Task: estimate the HSE result for Ge2Si5C (Cm) (remark: doubtful: it includes the strain energy of another functional's geometry).
Answer: energy of formation 0.3 eV/atom

Q: What does vdW-DF-C09 give for the SrMg4Ag2(0 0 1) surface (P4_2/mnm) (film thickness 11.4 Å)?
A: The work function is 3.0 eV.

Q: What does r²SCAN give for a substitutional Hg impurity at the Au site in K4AuCuAs2 (C2/m) (on 1 of 4 sublattice sites)?
A: The lattice constant a is 7.747 Å, the lattice constant b is 9.973 Å, the lattice constant c is 5.931 Å, the mean distance from the doped site to its 2 nearest neighbours is 2.651 Å and the change in volume per atom is 0.731 %.

Q: What does r²SCAN+rVV10 give for Ca5Ag (C2/m)?
A: The density of states within about 0.2 eV of the Fermi level is 0.966 states/eV per atom.

Task: estimate the r²SCAN result for neutral Y on the Pt site in YPt2Ni3 (P6/mmm) (36 atoms/cell) (remark: doubtful).
Answer: net spin moment of the cell 9.148 μB

Q: What does HSE give for Tl substituting for Sn (next to 6 Se) in Sn2Ge3SSe4 (Cm) (1 in 6)?
A: The calculated gap between filled and empty levels is 0.000 eV.

Task: estimate the r²SCAN+D3(BJ) result for BiSbSe2Te (R3m).
Answer: energy of formation -0.3 eV/atom

Task: estimate the r²SCAN result for the KAgInCl6(1 0 0) surface (C2) (film thickness 6.9 Å).
Answer: mean distance to the nearest neighbour 2.494 Å, distance between the film's outermost nuclei 5.967 Å and shortest distance between two atoms 2.364 Å

Q: What does GGA-PBEsol give for a neutral Cd interstitial in RbKCd2As2 (P4mm) (24-atom cell, from the pure elements)?
A: The defect formation energy is 2.3 eV.

Q: What does GGA-PBEsol give for the Rh6Al2B(1 1 1) surface (Fm-3m) (film thickness 18.0 Å)?
A: The density of states within about 0.2 eV of the Fermi level is 0.710 states/eV per atom.

Task: estimate the rSCAN result for ZnAlGaSiAs4 (I-4).
Answer: volume 22 Å³/atom

Q: What does LDA give for a film, in (101) orientation, of HfTiSi (thickness: approx. 10 Å, indexing: ordered cell)?
A: The density of states within about 0.2 eV of the Fermi level is 1.171 states/eV per atom.

Q: What does r²SCAN give for Mg2ScCu9 (C2/m)?
A: The density of states within about 0.4 eV of the Fermi level is 0.458 states/eV per atom.

Task: estimate the HSE result for Mn2IrO4 (Cmmm).
Answer: net moment 1.3 μB/atom

Q: What does HSE give for a substitutional Se impurity at the S site (site 3 of 5) in a sheet of Hf3Ti2S10 (on 1 of 20 sublattice sites)?
A: The ionization energy is 6.7 eV.

Task: estimate the OFR2 result for a neutral missing Rh atom in Rh2InSi (P4/mmm) (32 atoms per supercell, pure elements as reference) (remark: doubtful: it includes the strain energy of another functional's geometry).
Answer: defect formation energy 1.6 eV

Q: What does r²SCAN+D4 give for Cu substituting for Cd in Rb2MgCdF6 (Fm-3m) (1 in 4)?
A: The substitution energy is 2.3 eV.

Q: What does optB88-vdW give for the (110) surface of TiTaWAl (P4mm) (6.9 Å film) (remark: doubtful: it includes the strain energy of another functional's geometry)?
A: The surface energy is 2.4 J/m2.

Task: estimate the PBEsol+DMFT result for the (001) surface of Nb2Co7 (C2/m) (11.7 Å film).
Answer: calculated band gap 0.0 eV

Task: estimate the GAM result for MgSc5Se6 (C2/m).
Answer: density of states within about 0.4 eV of the Fermi level 0.592 states/eV per atom

Q: What does HSE give for a neutral missing Sn atom in Tl2MnSnTe4 (I-42m) (32 atoms/cell) (remark: not the ground state)?
A: The net spin moment of the cell is 16 μB and the largest spin moment on one atom is 4.608 μB.

Q: What does SevenNet-0 (machine-learned potential) give for CaMg5Ga2 (Immm) (remark: doubtful: it relaxed to a cell whose proportions differ from the given one's by over 8%)?
A: The volume is 23 Å³/atom.

Q: What does HSE give for the CoPt8(1 1 0) surface (I4/mmm) (film thickness 17.5 Å)?
A: The net moment is 0.5 μB/atom.

Q: What does GGA-PBEsol give for a neutral missing Mn atom in MgMnSi (P4/nmm) (24 atoms/cell)?
A: The density of states within about 0.4 eV of the Fermi level is 0.569 states/eV per atom, the spin polarisation near the Fermi level is 3.21 %, the net spin moment of the cell is 11.13 μB and the largest spin moment on one atom is 2.147 μB.